Computed values

At the PBEsol level, Sn$_4$S$_5$Se$_3$ [Cm] (-3.6% uniaxial strain along [010], other dimensions held) shows a mean distance to the nearest neighbour of 2.588 Å, a shortest distance from Se to its first shell of neighbours of 2.664 Å and a longest distance from Se to its first shell of neighbours of 2.686 Å. At the PBEsol level, a sheet of SnSSe (on the lattice of WSSe) shows a mean distance to the nearest neighbour of 2.618 Å, a height between the outermost atoms of 3.834 Å and a mean distance from the Sn site to its 6 nearest neighbours of 2.670 Å. According to PBEsol, LiAgP$_2$Se$_6$ [C2] (on the lattice of LiAgP2Te6) has a mean distance to the nearest neighbour of 2.343 Å and a mean distance from the Se site to its first shell of neighbours of 2.261 Å. At the PBE+D3(BJ) level, CaBiS2F [P4/nmm] (on the lattice of SrBiS2F) shows a mean distance to the nearest neighbour of 2.543 Å and a mean distance from the Ca site to its 4 nearest neighbours of 2.403 Å. At the r2SCAN level, 10H-zinc sulphide (+1.6% biaxial strain in the (0001) plane, other dimensions held) shows a mean distance to the nearest neighbour of 2.350 Å, a shortest distance from S to its first shell of neighbours of 2.348 Å and a longest distance from S to its first shell of neighbours of 2.362 Å. At the PBE level, β-tellurium trioxide (remark: doubtful) shows a mean distance to the nearest neighbour of 1.952 Å, a shortest distance from Te to its first shell of neighbours of 1.952 Å and a longest distance from Te to its first shell of neighbours of 1.952 Å. According to PBEsol, Co2PdSi6 [P-3m1] (on the lattice of Co2NiSi6) has a mean distance to the nearest neighbour of 2.238 Å and a mean distance from the Pd site to its 8 nearest neighbours of 2.395 Å. According to PBE+D3(BJ), WMoS$_2$Se$_2$ [Cm] (+1.2% shear strain between [010] and [001]) has a mean distance to the nearest neighbour of 2.442 Å, a shortest distance from S to its first shell of neighbours of 2.400 Å and a longest distance from S to its first shell of neighbours of 2.415 Å. According to PBEsol, AuCu$_3$Sn$_4$ [C2/m] (-2.25% biaxial strain in the (001) plane, other dimensions held) has a mean distance to the nearest neighbour of 2.548 Å, a shortest distance from Sn to its first shell of neighbours of 2.602 Å and a longest distance from Sn to its first shell of neighbours of 2.775 Å. According to rev-vdW-DF2, ZnO (zinc oxide) [P4/mmm] (-3% biaxial strain in the (001) plane, other dimensions held) has a mean distance to the nearest neighbour of 1.948 Å, a shortest distance from O to its first shell of neighbours of 1.948 Å and a longest distance from O to its first shell of neighbours of 1.948 Å. According to PBE, MnFePtPd [P4mm] (on the lattice of MnFePtNi) has a mean distance to the nearest neighbour of 2.584 Å and a mean distance from the Pd site to its 14 nearest neighbours of 2.768 Å. At the PBE level, a sheet of Sb$_3$ScSe$_2$Te$_4$ (on the lattice of Sb3GaSe2Te4) shows a mean distance to the nearest neighbour of 2.843 Å, a height between the outermost atoms of 7.146 Å and a mean distance from the Sc site to its 6 nearest neighbours of 2.876 Å. At the PBE level, beta-cristobalite SiO2 [I-42d] (+1% biaxial strain in the (001) plane, other dimensions held) shows a mean distance to the nearest neighbour of 1.626 Å, a shortest distance from Si to its first shell of neighbours of 1.626 Å and a longest distance from Si to its first shell of neighbours of 1.626 Å. At the PBE level, Ca$_2$HfSnO$_6$ [Fm$\bar{3}$m] (on the lattice of Sr2HfSnO6) shows a mean distance to the nearest neighbour of 2.232 Å and a mean distance from the Ca site to its 12 nearest neighbours of 2.918 Å. At the PBEsol level, Ni$_3$Sn$_4$ [C2/m] (-1.5% uniaxial strain along [001], other dimensions held) shows a mean distance to the nearest neighbour of 2.553 Å, a shortest distance from Ni to its first shell of neighbours of 2.503 Å and a longest distance from Ni to its first shell of neighbours of 2.724 Å. According to PBE, CSi3 [P-4m2] (+4.5% shear strain between [100] and [001]) has a mean distance to the nearest neighbour of 2.053 Å, a shortest distance from Si to its first shell of neighbours of 1.978 Å and a longest distance from Si to its first shell of neighbours of 2.309 Å.